Relaxed structures from a DFT study of Ti on Al's site at the threading mixed (a+c) dislocation in AlN (P63mc)

They can include metastable forms and reference structures, such as a clean host or a free molecule. Learned potentials proposed many of the starting structures, and made any amorphous part.

The defect in the dipole's cell (Al335N336Ti, charge -2, net moment 1 μB), relaxed in r2SCAN:
672
Lattice="18.421 -18.8895 1.8583 18.7425 18.8895 -2.6399 0 0 9.9566" pbc="T T T"
N 16.73 11.733 -1.463
N 22.901 11.655 -1.535
Al 27.486 7.243 -1.392
N 19.843 11.697 -1.414
Al 25.94 9.854 -1.257
N 21.576 14.376 -1.264
N 15.403 14.471 -1.261
Al 13.503 9.957 -1.168
N 18.507 14.42 -1.216
Al 24.441 7.204 -1.073
Al 26.077 4.57 -1.041
Al 15.113 7.212 -1.003
Al 22.88 9.871 -0.991
Al 24.465 12.52 -1.007
N 20.403 17.101 -0.955
Al 18.264 7.217 -0.884
Al 21.373 7.202 -0.907
Al 16.661 9.922 -0.938
Al 19.791 9.897 -0.884
Al 15.162 12.647 -0.904
N 17.327 17.158 -0.936
Al 27.906 2.014 -0.815
Al 16.836 4.522 -0.8
Al 19.962 4.521 -0.771
Al 23.043 4.518 -0.845
Al 18.308 12.604 -0.777
Al 21.411 12.571 -0.809
Al 31.381 1.216 -0.704
Al 24.85 1.845 -0.69
Al 34.486 1.017 -0.644
Al 18.68 1.825 -0.582
Al 21.769 1.821 -0.611
Al 16.984 15.337 -0.551
Al 20.084 15.287 -0.553
Al 29.578 -0.539 -0.547
Al 26.66 -0.816 -0.428
N 31.923 4.726 -0.253
Al 18.905 18.013 -0.254
Al 9.439 0.455 -0.068
Al 33.418 3.707 -0.087
N 30.47 -4.258 -0.038
Al 28.665 -3.498 0.04
N 7.093 4.409 -0.015
Al 6.55 0.777 0.061
Al 3.492 0.868 0.072
Al 13.18 -3.679 0.244
N 8.832 7.086 0.292
Al 5.427 3.535 0.391
N 28.982 4.657 0.352
N 10.4 9.889 0.424
Al 30.386 -6.117 0.476
N 10.376 4.265 0.479
N 27.446 7.252 0.49
N 8.723 -4.668 0.646
Al 8.619 3.434 0.602
N 11.967 7.109 0.644
N 25.903 9.881 0.628
Al 11.77 -6.374 0.721
Al 30.571 3.883 0.711
Al 7.193 6.204 0.696
N 7.176 -7.276 0.804
N 26.063 4.554 0.84
N 24.421 7.209 0.813
N 13.525 9.935 0.751
Al 29.028 6.399 0.919
N 15.13 7.193 0.91
N 22.857 9.888 0.901
N 24.418 12.56 0.881
Al 10.257 -9.021 0.99
Al 10.277 -3.88 1.015
Al 32.24 -3.43 1.028
N 32.681 -1.564 0.969
N 13.678 4.411 0.962
N 23.048 4.508 1.048
Al 10.364 6.126 1.036
N 18.274 7.21 1.02
N 21.371 7.201 0.989
N 16.671 9.925 0.97
N 19.785 9.906 1.016
N 15.159 12.658 1.001
N 27.932 1.946 1.074
N 16.855 4.498 1.108
N 19.976 4.508 1.129
Al 27.477 9.003 1.058
N 18.292 12.623 1.127
N 21.38 12.597 1.088
Al 8.747 -6.418 1.216
N 5.83 -4.578 1.18
N 31.407 1.366 1.198
N 24.863 1.823 1.208
Al 11.937 8.977 1.179
N 29.562 -0.584 1.317
N 34.5 1.046 1.262
N 12.499 1.614 1.331
N 15.603 1.767 1.314
N 18.697 1.805 1.32
N 21.784 1.805 1.289
Al 25.993 6.338 1.318
Al 13.506 11.788 1.344
N 20.03 15.323 1.345
N 16.921 15.367 1.344
Al 27.647 3.736 1.394
Al 13.557 6.264 1.413
Al 24.414 8.98 1.382
N 7.798 -1.971 1.508
N 20.513 -0.903 1.522
N 23.59 -0.898 1.494
N 26.654 -0.842 1.464
Al 12.159 3.445 1.539
Al 22.936 6.304 1.548
Al 15.075 9.031 1.457
N 4.733 -1.837 1.618
N 11.318 -1.33 1.638
N 14.348 -0.991 1.639
N 17.432 -0.913 1.567
Al 34.277 -0.789 1.644
Al 24.626 3.63 1.636
Al 16.715 6.321 1.597
Al 19.843 6.315 1.636
Al 18.223 9.018 1.588
Al 21.336 8.991 1.562
Al 16.689 11.734 1.616
Al 22.913 11.651 1.554
N 18.86 18.055 1.643
N 22.323 -14.39 1.714
N 19.212 -14.333 1.733
Al 7.388 -3.752 1.741
N 19.234 -3.608 1.749
N 22.323 -3.615 1.714
N 25.439 -3.596 1.75
Al 15.321 3.589 1.716
Al 21.554 3.613 1.748
Al 19.828 11.692 1.665
Al 15.227 14.477 1.708
Al 31.325 -0.538 1.763
N 9.413 0.486 1.794
Al 26.473 0.99 1.846
Al 18.452 3.619 1.773
N 33.403 3.776 1.783
Al 21.546 14.358 1.818
N 16.162 -14.26 1.894
N 20.932 -11.686 1.874
N 24.076 -11.742 1.926
N 22.544 -9.023 1.927
N 20.933 -6.315 1.868
N 24.053 -6.327 1.892
N 16.17 -3.627 1.868
N 28.608 -3.5 1.924
Al 23.372 0.918 1.921
Al 29.549 1.316 1.856
Al 18.443 14.402 1.851
Al 18.832 -17.97 1.956
N 17.84 -11.638 1.98
N 19.43 -8.988 1.96
N 25.686 -9.041 2.037
N 17.843 -6.3 1.964
N 27.202 -6.286 2.047
Al 4.401 -3.646 1.996
N 6.559 0.816 1.951
Al 14.125 0.84 2.012
N 3.512 0.896 1.971
Al 17.195 0.904 1.989
Al 20.28 0.911 1.967
Al 33.021 1.997 2.021
N 16.35 -8.967 2.14
N 13.153 -3.754 2.11
Al 28.275 -1.662 2.144
Al 17.274 17.132 2.144
Al 20.36 17.077 2.118
Al 20.728 -15.297 2.22
N 14.781 -6.334 2.194
Al 19.013 -1.797 2.204
Al 22.094 -1.798 2.167
Al 25.185 -1.768 2.158
Al 11.172 0.526 2.181
Al 17.664 -15.251 2.303
N 14.784 -11.584 2.26
Al 15.944 -1.819 2.285
Al 9.484 -1.482 2.34
Al 6.344 -1.019 2.289
Al 3.244 -0.925 2.349
N 5.45 3.568 2.299
Al 22.471 -12.619 2.425
N 30.406 -6.208 2.374
Al 20.804 -4.505 2.367
Al 23.914 -4.5 2.371
Al 12.897 -1.965 2.402
Al 19.373 -12.58 2.457
Al 20.982 -9.903 2.511
Al 24.102 -9.934 2.546
N 13.273 -8.965 2.463
Al 19.404 -7.197 2.524
Al 22.502 -7.213 2.483
Al 17.737 -4.5 2.454
Al 27.069 -4.432 2.486
N 8.632 3.434 2.493
N 30.44 3.702 2.485
Al 17.902 -9.877 2.625
Al 25.641 -7.203 2.574
N 11.719 -6.34 2.6
N 7.217 6.215 2.605
Al 16.319 -12.533 2.652
N 11.731 -11.589 2.686
Al 27.245 -9.953 2.731
Al 16.348 -7.196 2.7
Al 14.719 -4.547 2.661
Al 8.188 1.594 2.653
Al 5.105 1.74 2.663
Al 2.019 1.8 2.669
Al 28.801 -7.135 2.819
N 10.15 -3.66 2.785
Al 31.968 4.605 2.827
N 28.974 6.344 2.799
N 8.836 8.905 2.789
Al 14.848 -9.845 2.894
N 10.208 -8.993 2.872
N 27.432 8.973 2.94
Al 13.3 -7.207 3.023
Al 30.346 -4.352 2.953
N 32.126 -3.468 2.956
Al 7.093 4.372 3.048
N 10.419 6.119 2.959
Al 13.312 -12.459 3.067
N 8.693 -6.362 3.095
Al 11.708 -4.555 3.116
N 11.973 8.951 3.097
N 25.938 6.307 3.203
Al 11.792 -9.854 3.282
N 27.545 3.665 3.26
N 13.588 6.243 3.324
N 24.378 8.964 3.271
N 13.538 11.798 3.258
N 12.143 3.45 3.433
N 22.895 6.283 3.442
Al 8.801 7.079 3.355
N 15.097 9.024 3.367
N 22.9 11.656 3.444
Al 10.267 -7.251 3.465
N 34.224 -0.764 3.526
N 24.558 3.594 3.528
Al 29.143 4.576 3.49
N 16.713 6.305 3.502
N 19.819 6.298 3.536
N 18.224 9.016 3.491
N 21.319 8.984 3.458
Al 10.363 9.888 3.497
N 16.711 11.752 3.523
N 7.289 -3.666 3.607
N 31.305 -0.527 3.631
N 15.301 3.565 3.623
N 21.505 3.584 3.648
Al 10.42 4.299 3.565
Al 27.505 7.217 3.585
N 19.837 11.702 3.565
N 26.399 0.948 3.748
N 29.472 1.252 3.718
N 18.418 3.593 3.677
Al 11.951 7.132 3.706
Al 25.946 9.845 3.721
N 21.572 14.378 3.713
N 15.359 14.533 3.651
Al 8.84 -4.628 3.764
N 23.31 0.883 3.822
Al 13.494 9.965 3.814
N 18.497 14.43 3.753
N 18.852 -17.943 3.859
Al 7.223 -7.262 3.902
N 4.334 -3.6 3.887
N 14.098 0.804 3.907
N 17.157 0.87 3.888
N 20.23 0.878 3.868
N 33.013 2.048 3.888
Al 26.09 4.567 3.936
Al 24.447 7.201 3.905
N 28.214 -1.698 4.034
Al 32.612 -1.683 4.027
Al 13.656 4.46 4.023
Al 15.112 7.216 3.975
Al 16.653 9.934 4.039
Al 22.881 9.87 3.987
Al 24.467 12.517 3.971
N 20.396 17.107 4.021
N 17.313 17.189 4.05
N 20.748 -15.271 4.123
N 18.964 -1.831 4.102
N 22.042 -1.831 4.067
N 25.127 -1.803 4.058
N 11.153 0.555 4.056
Al 23.046 4.519 4.133
Al 18.262 7.221 4.094
Al 21.374 7.203 4.071
Al 19.789 9.9 4.093
Al 15.134 12.695 4.054
N 17.674 -15.222 4.198
N 15.899 -1.858 4.181
N 9.427 -1.377 4.241
N 6.288 -0.965 4.191
N 3.192 -0.878 4.249
Al 27.885 2.001 4.19
Al 16.836 4.523 4.178
Al 19.962 4.523 4.207
Al 18.302 12.613 4.201
Al 21.41 12.572 4.169
N 22.481 -12.599 4.327
Al 5.838 -4.6 4.277
N 17.687 -4.53 4.347
N 20.758 -4.53 4.266
N 23.857 -4.529 4.275
N 12.877 -2.021 4.281
Al 34.451 0.985 4.338
Al 31.34 1.291 4.255
Al 24.839 1.848 4.288
N 19.372 -12.56 4.353
N 20.972 -9.897 4.41
N 19.372 -7.208 4.42
N 22.48 -7.226 4.385
N 26.961 -4.476 4.378
Al 29.578 -0.534 4.405
Al 12.5 1.683 4.401
Al 15.588 1.799 4.388
Al 18.677 1.825 4.396
Al 21.764 1.822 4.367
Al 20.084 15.292 4.421
Al 16.993 15.359 4.414
N 16.305 -12.509 4.538
N 17.878 -9.869 4.517
N 24.104 -9.936 4.453
N 25.626 -7.229 4.483
N 14.654 -4.584 4.545
Al 26.636 -0.807 4.541
N 8.138 1.657 4.545
Al 17.356 -17.034 4.584
N 16.3 -7.21 4.589
Al 7.742 -2.044 4.606
Al 17.417 -0.888 4.645
Al 20.494 -0.885 4.6
Al 23.571 -0.877 4.573
N 1.978 1.843 4.569
N 5.066 1.787 4.562
N 28.778 -7.218 4.729
N 29.983 -4.504 4.705
Al 4.695 -1.868 4.695
Al 11.286 -1.21 4.733
Al 14.335 -0.948 4.715
N 31.862 4.685 4.688
Al 18.903 18.022 4.726
Al 19.241 -14.372 4.817
Al 22.339 -14.42 4.789
N 14.806 -9.854 4.78
Al 19.219 -3.592 4.829
Al 22.296 -3.599 4.791
Al 25.387 -3.572 4.831
N 13.263 -12.488 4.938
N 13.241 -7.235 4.907
Al 20.925 -6.304 4.946
Al 9.438 0.455 4.911
Al 33.392 3.708 4.89
Al 16.209 -14.313 4.987
Al 24.07 -11.753 4.995
Al 20.944 -11.701 4.952
Al 19.44 -8.989 5.042
Al 22.54 -9.02 5.001
Al 17.847 -6.292 5.048
Al 24.035 -6.31 4.963
N 11.623 -4.636 4.984
Al 16.169 -3.603 4.954
Al 28.502 -3.5 4.961
Al 6.547 0.777 5.039
N 7.092 4.41 4.964
Al 17.869 -11.66 5.067
Al 25.669 -9.035 5.104
Al 27.175 -6.254 5.105
Al 3.485 0.867 5.05
N 11.745 -9.88 5.164
Al 16.373 -8.975 5.23
Al 13.178 -3.68 5.223
N 10.209 -7.283 5.344
Al 14.8 -6.32 5.289
N 8.833 7.088 5.273
Al 14.83 -11.628 5.361
Al 5.425 3.535 5.37
N 29.052 4.573 5.351
N 10.398 9.897 5.415
Al 30.291 -6.143 5.451
N 10.376 4.266 5.459
N 27.46 7.227 5.46
Al 13.314 -8.989 5.558
N 8.723 -4.672 5.624
Al 8.618 3.435 5.581
N 11.968 7.114 5.623
N 25.909 9.871 5.604
Al 11.77 -6.378 5.701
Al 7.193 6.205 5.675
N 13.53 9.951 5.73
Al 11.797 -11.636 5.793
N 7.178 -7.282 5.783
Al 30.627 3.693 5.822
N 26.078 4.544 5.817
N 24.429 7.203 5.792
N 32.711 -1.554 5.917
N 13.678 4.413 5.94
Al 29.044 6.344 5.88
N 15.13 7.196 5.888
N 16.672 9.928 5.946
N 22.861 9.884 5.879
N 24.423 12.555 5.858
Al 10.262 -9.03 5.971
Al 10.276 -3.885 5.993
N 31.231 1.846 6.025
N 23.052 4.507 6.026
Al 10.366 6.128 6.014
N 18.274 7.21 5.998
N 21.373 7.2 5.967
Al 27.484 8.984 6.03
N 19.789 9.903 5.993
N 15.184 12.706 5.97
N 27.937 1.916 6.079
N 16.855 4.499 6.086
N 19.977 4.508 6.107
N 18.307 12.624 6.105
N 21.387 12.595 6.065
Al 8.749 -6.423 6.195
N 5.829 -4.579 6.158
N 34.441 1.091 6.244
N 24.855 1.825 6.187
Al 11.942 8.986 6.155
N 29.563 -0.557 6.279
N 12.498 1.614 6.309
N 15.602 1.767 6.292
N 18.696 1.806 6.298
N 21.781 1.805 6.268
Al 26.003 6.328 6.294
Al 13.52 11.821 6.308
N 20.066 15.326 6.321
N 17.024 15.377 6.32
Al 32.439 -3.356 6.392
N 26.619 -0.825 6.435
Al 27.667 3.712 6.369
Al 13.558 6.266 6.391
Al 15.076 9.036 6.434
Al 24.419 8.975 6.359
N 17.315 -16.994 6.482
N 7.797 -1.972 6.486
N 17.43 -0.913 6.546
N 20.509 -0.903 6.501
N 23.579 -0.897 6.473
Al 12.159 3.446 6.517
Al 22.939 6.303 6.525
Al 21.339 8.988 6.54
Al 22.919 11.647 6.531
N 4.731 -1.836 6.595
N 11.317 -1.329 6.617
N 14.347 -0.991 6.617
Al 34.248 -0.742 6.62
Al 24.632 3.63 6.613
Al 16.715 6.322 6.574
Al 19.844 6.315 6.614
Al 18.224 9.018 6.565
Al 16.698 11.735 6.582
Al 19.837 11.686 6.643
N 18.893 18.065 6.624
N 22.319 -14.391 6.693
N 19.204 -14.338 6.712
Al 7.388 -3.754 6.719
N 19.229 -3.609 6.728
N 22.311 -3.616 6.695
N 25.405 -3.594 6.739
Al 15.321 3.59 6.694
Al 21.556 3.613 6.726
N 20.929 -6.317 6.847
N 16.168 -3.628 6.846
N 28.471 -3.435 6.831
N 9.412 0.486 6.774
Al 26.464 0.994 6.829
Al 29.602 1.25 6.824
Al 18.453 3.62 6.752
N 33.379 3.828 6.774
Al 18.503 14.397 6.836
Al 21.568 14.354 6.798
Al 15.416 14.479 6.807
Al 18.819 -17.977 6.937
N 16.149 -14.266 6.872
N 20.929 -11.688 6.852
N 24.075 -11.743 6.904
N 19.428 -8.99 6.939
N 22.542 -9.025 6.905
N 17.84 -6.303 6.942
N 24.046 -6.328 6.871
Al 31.094 -1.319 6.89
N 6.557 0.816 6.929
N 3.505 0.898 6.949
Al 20.278 0.911 6.946
Al 23.368 0.919 6.901
N 17.835 -11.641 6.958
N 25.686 -9.04 7.016
N 27.193 -6.273 7.021
Al 4.401 -3.646 6.972
Al 14.125 0.84 6.99
Al 17.194 0.904 6.968
Al 32.926 2.049 6.978
N 16.345 -8.972 7.119
N 13.152 -3.755 7.089
Al 22.089 -1.799 7.146
Al 25.171 -1.767 7.138
Al 28.222 -1.636 7.094
Al 17.32 17.14 7.115
Al 20.381 17.077 7.099
Al 20.723 -15.299 7.199
N 14.772 -11.599 7.243
N 14.778 -6.336 7.173
Al 19.01 -1.797 7.183
Al 11.171 0.526 7.159
Al 17.65 -15.26 7.28
Al 20.799 -4.506 7.347
Al 15.943 -1.819 7.264
Al 9.485 -1.484 7.317
Al 6.344 -1.019 7.267
Al 3.242 -0.923 7.327
N 5.449 3.57 7.277
Al 19.369 -12.583 7.434
Al 22.47 -12.62 7.403
N 13.268 -8.97 7.441
N 30.388 -6.174 7.378
Al 17.735 -4.502 7.433
Al 23.901 -4.503 7.354
Al 12.897 -1.965 7.38
Al 20.98 -9.905 7.489
Al 24.102 -9.933 7.523
Al 19.402 -7.199 7.502
Al 22.5 -7.215 7.46
Al 25.641 -7.2 7.545
Al 27.054 -4.419 7.463
N 8.632 3.436 7.471
Al 16.314 -12.538 7.632
Al 17.899 -9.879 7.603
N 11.718 -6.342 7.579
Al 14.718 -4.549 7.64
Al 8.187 1.595 7.632
Al 5.103 1.741 7.641
Al 2.012 1.803 7.647
N 30.429 3.841 7.613
N 7.22 6.221 7.584
N 11.729 -11.598 7.667
Al 27.244 -9.95 7.713
Al 16.345 -7.199 7.678
Al 28.797 -7.116 7.793
Ti 30.414 -4.089 7.773
N 10.151 -3.661 7.761
Al 31.97 4.685 7.838
N 28.944 6.398 7.761
Al 14.842 -9.854 7.871
N 10.21 -8.998 7.85
N 10.42 6.123 7.937
N 27.423 8.989 7.916
Al 13.294 -12.505 8.032
Al 13.299 -7.211 8.002
Al 7.094 4.375 8.026
N 8.695 -6.365 8.073
Al 11.708 -4.556 8.094
N 11.979 8.959 8.072
N 27.528 3.67 8.235
N 25.933 6.311 8.184
N 24.376 8.966 8.249
N 13.578 11.785 8.224
Al 11.791 -9.865 8.263
N 32.493 -3.266 8.276
N 13.588 6.244 8.302
Al 8.806 7.088 8.333
N 15.103 9.019 8.345
Al 10.267 -7.256 8.443
N 12.143 3.451 8.41
N 22.893 6.281 8.42
N 21.32 8.982 8.436
N 34.302 -0.698 8.512
N 24.554 3.591 8.506
Al 10.42 4.302 8.543
Al 29.071 4.66 8.455
N 16.715 6.303 8.48
N 19.82 6.296 8.514
N 18.23 9.01 8.469
Al 10.382 9.917 8.47
N 7.294 -3.668 8.584
N 31.309 -0.582 8.601
N 15.301 3.565 8.601
N 21.504 3.582 8.626
Al 8.844 -4.63 8.741
N 26.42 0.944 8.731
N 29.526 1.263 8.724
N 18.419 3.592 8.656
Al 11.95 7.135 8.682
N 18.834 -17.934 8.84
N 20.235 0.877 8.847
N 23.319 0.88 8.802
Al 7.228 -7.27 8.879
N 4.347 -3.601 8.863
N 14.099 0.804 8.885
N 17.159 0.87 8.867
N 32.998 2.05 8.872
N 22.053 -1.831 9.047
N 25.149 -1.804 9.042
N 28.245 -1.709 9.008
N 11.154 0.555 9.034
Al 13.655 4.46 9.001
N 20.744 -15.268 9.101
N 18.969 -1.83 9.081
Al 32.749 -1.577 9.057
N 17.664 -15.211 9.174
N 20.772 -4.528 9.246
N 15.902 -1.857 9.159
N 9.43 -1.378 9.219
N 6.294 -0.965 9.169
N 3.205 -0.877 9.226
N 19.373 -12.557 9.33
N 22.483 -12.597 9.305
Al 5.847 -4.604 9.255
N 17.693 -4.527 9.326
N 23.896 -4.526 9.26
N 12.879 -2.019 9.259
N 20.974 -9.895 9.388
N 24.109 -9.931 9.431
N 19.376 -7.205 9.398
N 22.488 -7.223 9.364
N 27.092 -4.464 9.386
Al 12.501 1.683 9.379
Al 15.589 1.8 9.366
N 16.308 -12.496 9.518
N 17.881 -9.864 9.495
N 25.644 -7.218 9.46
N 14.656 -4.581 9.523
N 8.14 1.657 9.522
N 1.987 1.847 9.546
N 5.07 1.788 9.54
Al 17.331 -17.019 9.557
N 27.268 -9.964 9.628
N 16.304 -7.204 9.566
Al 7.746 -2.046 9.585
Al 17.42 -0.888 9.623
Al 20.501 -0.885 9.579
Al 23.584 -0.88 9.553
N 28.83 -7.145 9.711
Al 4.704 -1.87 9.673
Al 11.288 -1.21 9.712
Al 14.337 -0.947 9.693
Al 19.237 -14.369 9.793
Al 22.338 -14.418 9.767
N 14.81 -9.836 9.755
Al 19.227 -3.591 9.807
Al 22.317 -3.599 9.77
Al 25.447 -3.572 9.806
N 13.265 -12.443 9.911
Al 20.945 -11.699 9.93
N 13.242 -7.228 9.885
Al 20.931 -6.303 9.925
Al 24.045 -6.309 9.944
Al 16.172 -3.602 9.931
Al 16.205 -14.298 9.965
Al 17.873 -11.654 10.045
Al 24.072 -11.75 9.973
Al 19.443 -8.986 10.02
Al 22.543 -9.018 9.98
Al 17.851 -6.288 10.026
N 11.623 -4.632 9.962
N 11.743 -9.862 10.144
Al 25.673 -9.029 10.084
Al 27.191 -6.255 10.097
Al 16.377 -8.967 10.207
Al 14.836 -11.605 10.331
N 10.207 -7.275 10.322
Al 14.802 -6.316 10.266
Al 13.315 -8.981 10.535
Al 11.784 -11.617 10.76
N 17.334 -16.972 11.456
